SiH(NH2) insertion into H3Si-I; OrbMol (a learned potential, on PBE0 structures); BE of the complex: 12.74 kJ mol⁻¹; insertion activation energy ΔE‡: 15.88 kJ mol⁻¹; energy of reaction: -155.86 kJ mol⁻¹